DFT results

gas-phase bond fission of CHF₂ yielding CHF + F | B2GP-PLYP-D3(BJ)//ωB97X-D3(BJ) (remark: not checked against measurements) | dissociation energy at 0 K: 4.90 eV
gas-phase dissociation RhCp(CO)(PMe3) → Rh(CO)(PMe3) + Cp | B2GP-PLYP-D3(BJ)//ωB97X-D3(BJ) (remark: not checked against measurements) | dissociation energy at 0 K: 4.09 eV
gas-phase dissociation SnMe2(tBu) → SnMe2 + tBu | PBE0-D3(BJ)//ωB97X-D3(BJ) (remark: not checked against measurements) | dissociation energy at 0 K: 1.23 eV
gas-phase dissociation SnMe3(Me-amd) → SnMe3 + Me-amd, Me-amd: N,N'-dimethylacetamidinato | ωB97M-V//ωB97X-D3(BJ) (remark: not checked against measurements) | dissociation energy at 0 K: 3.14 eV
the gas-phase dissociation SnOBr2 → SnOBr + Br | CCSD(T)//ωB97X-D3(BJ) (remark: not checked against measurements) | dissociation energy at 0 K: 2.46 eV
gas-phase dissociation Ir(iPr-amd)(CO) → Ir(iPr-amd) + CO, iPr-amd: N,N'-diisopropylacetamidinato | r2SCAN-D4//ωB97X-D3(BJ) (remark: not checked against measurements) | dissociation energy at 0 K: 3.58 eV
gas-phase bond fission of IrH(PF₃)₃ yielding Ir(PF₃)₃ + H | r2SCAN-D4//ωB97X-D3(BJ) (remark: not checked against measurements) | dissociation energy at 0 K: 3.41 eV
gas-phase dissociation Fe(iPr-amd) → Fe + iPr-amd, iPr-amd: N,N'-diisopropylacetamidinato | B2GP-PLYP-D3(BJ)//ωB97X-D3(BJ) (remark: not checked against measurements; a ground state's spin is unsure) | dissociation energy at 0 K: 2.90 eV
gas-phase dissociation c-C4H2F4 → C4H2F3 (SMILES F[C]1C=CC1(F)F) + F, parent molecule: 3,3,4,4-tetrafluorocyclobutene | B2GP-PLYP-D3(BJ)//ωB97X-D3(BJ) (remark: not checked against measurements) | dissociation energy at 0 K: 4.85 eV
Ru(CO)₃(PH₃) → Ru(CO)₃ + PH₃ (gas phase) | B2GP-PLYP-D3(BJ)//ωB97X-D3(BJ) (remark: not checked against measurements) | dissociation energy at 0 K: 1.77 eV
gas-phase dissociation Si(OMe)2(OEt) → Si(OMe)2 + OEt | B2GP-PLYP-D3(BJ)//ωB97X-D3(BJ) (remark: not checked against measurements; a structure keeps a stray imaginary mode) | dissociation energy at 0 K: 2.84 eV
gas-phase dissociation Si(vinyl)F2 → Si(vinyl)F + F | r2SCAN-D4//ωB97X-D3(BJ) (remark: not checked against measurements) | dissociation energy at 0 K: 5.32 eV